Computed values

Y4PdSn3 (Pmm2), 119Sn Mössbauer spectrum; r2SCAN; ⟨δ⟩ relative to CaSnO3 or SnO2: 1.85 mm/s
rhombohedral intermetallic Pt3Sn4 (R-3m), Sn-119 Mossbauer data; r2SCAN; ⟨δ⟩ relative to CaSnO3 or SnO2: 1.90 mm/s
Au4In3Sn3 (Cm), 119Sn Mössbauer spectrum; r2SCAN; ⟨δ⟩ relative to CaSnO3 or SnO2: 2.46 mm/s
Ca3Au2Sn3 (Cmcm), 119Sn Mössbauer spectrum; r2SCAN; ⟨δ⟩ relative to CaSnO3 or SnO2: 1.92 mm/s
tetragonal magnesium tin telluride (MgSn3Te4) (P4/mmm), Sn-119 Mossbauer data; r2SCAN+rVV10; ⟨δ⟩ relative to CaSnO3 or SnO2: 3.50 mm/s
La2NiSn2 (C2/m), 119Sn Mössbauer spectrum; r2SCAN; ⟨δ⟩ relative to CaSnO3 or SnO2: 1.85 mm/s
cubic intermetallic CaSn7 (Fm-3m), Sn-119 Mossbauer data; r2SCAN; ⟨δ⟩ relative to CaSnO3 or SnO2: 2.81 mm/s
monoclinic intermetallic Pd2Au3Sn8 (P2/m), Sn-119 Mossbauer data; r2SCAN; ⟨δ⟩ relative to CaSnO3 or SnO2: 2.28 mm/s
monoclinic intermetallic Y2IrSn2 (C2/m), Sn-119 Mossbauer data; r2SCAN; ⟨δ⟩ relative to CaSnO3 or SnO2: 1.72 mm/s
tetragonal intermetallic Mg2InSn3 (P4/mmm), Sn-119 Mossbauer data; r2SCAN; ⟨δ⟩ relative to CaSnO3 or SnO2: 2.59 mm/s
tetragonal intermetallic Sr2Ir4Sn3Bi (P-4m2), Sn-119 Mossbauer data; r2SCAN; ⟨δ⟩ relative to CaSnO3 or SnO2: 1.60 mm/s
tetragonal gold tin phosphide (AuSn3P2) (I4/mmm), Sn-119 Mossbauer data; r2SCAN; ⟨δ⟩ relative to CaSnO3 or SnO2: 2.39 mm/s
monoclinic intermetallic Sr3Mg7Sn4 (C2/m), Sn-119 Mossbauer data; r2SCAN; ⟨δ⟩ relative to CaSnO3 or SnO2: 1.86 mm/s
orthorhombic strontium tin selenide (Sr2SnSe5) (P2_12_12), Sn-119 Mossbauer data; r2SCAN+rVV10; ⟨δ⟩ relative to CaSnO3 or SnO2: 1.60 mm/s
orthorhombic barium tin oxide (BaSn2O3) (Pca2_1), Sn-119 Mossbauer data; r2SCAN+rVV10; ⟨δ⟩ relative to CaSnO3 or SnO2: 2.36 mm/s
orthorhombic intermetallic Th2Hg3Sn3 (Pmmm), Sn-119 Mossbauer data; r2SCAN; ⟨δ⟩ relative to CaSnO3 or SnO2: 2.32 mm/s
orthorhombic intermetallic LaNbNi2Sn2 (Pmn2_1), Sn-119 Mossbauer data; r2SCAN; ⟨δ⟩ relative to CaSnO3 or SnO2: 1.68 mm/s
Ti2Ni3Sn2 (R3m), 119Sn Mössbauer spectrum; r2SCAN; ⟨δ⟩ relative to CaSnO3 or SnO2: 1.36 mm/s
tetragonal intermetallic Sr2AgZn3Sn4 (P-4m2), Sn-119 Mossbauer data; r2SCAN; ⟨δ⟩ relative to CaSnO3 or SnO2: 2.05 mm/s
MgCo2Sn4 (R-3m), 119Sn Mössbauer spectrum; r2SCAN; ⟨δ⟩ relative to CaSnO3 or SnO2: 1.79 mm/s
rhombohedral intermetallic Ba2Sn7 (R-3m), Sn-119 Mossbauer data; r2SCAN; ⟨δ⟩ relative to CaSnO3 or SnO2: 2.66 mm/s
cubic intermetallic Fe6Sn23 (Fm-3m), Sn-119 Mossbauer data; r2SCAN; ⟨δ⟩ relative to CaSnO3 or SnO2: 2.55 mm/s
triclinic Sn(PF6)F (P1), Sn-119 Mossbauer data; r2SCAN+rVV10; ⟨δ⟩ relative to CaSnO3 or SnO2: 4.20 mm/s
Sr2Ni4InSn3 (P-4m2), 119Sn Mössbauer spectrum; r2SCAN; ⟨δ⟩ relative to CaSnO3 or SnO2: 1.78 mm/s
La2Y4Sn3O2 (I4/mmm), 119Sn Mössbauer spectrum; r2SCAN; ⟨δ⟩ relative to CaSnO3 or SnO2: 1.77 mm/s
monoclinic intermetallic MgNi4Sn5 (C2/m), Sn-119 Mossbauer data; r2SCAN; ⟨δ⟩ relative to CaSnO3 or SnO2: 1.82 mm/s
triclinic AgSn4(PO4)6 (P-1), Sn-119 Mossbauer data; r2SCAN; ⟨δ⟩ relative to CaSnO3 or SnO2: -0.29 mm/s
monoclinic palladium tin germanide (Pd3Sn2Ge) (P2_1/m), Sn-119 Mossbauer data; r2SCAN; ⟨δ⟩ relative to CaSnO3 or SnO2: 2.03 mm/s
orthorhombic intermetallic La3ZnSn2 (Pnma), Sn-119 Mossbauer data; r2SCAN; ⟨δ⟩ relative to CaSnO3 or SnO2: 1.85 mm/s
La3PtSn3 (C2/m), 119Sn Mössbauer spectrum; r2SCAN; ⟨δ⟩ relative to CaSnO3 or SnO2: 1.91 mm/s
orthorhombic intermetallic La2PdSn6 (Amm2), Sn-119 Mossbauer data; r2SCAN; ⟨δ⟩ relative to CaSnO3 or SnO2: 2.08 mm/s
CaAgSn (P-6m2), 119Sn Mössbauer spectrum; r2SCAN; ⟨δ⟩ relative to CaSnO3 or SnO2: 1.87 mm/s